DFT results

amorphous InGaZnO4, O atom (bonded to 2 Ga and 2 Zn at 1.88 to 2.26 Å), pristine structure from quench run 5 by HSE06 on r²SCAN geometries (remark: such values missed their lab check; a learned potential made the glass) => ¹⁷O quadrupole coupling constant (C_Q) -3.53 MHz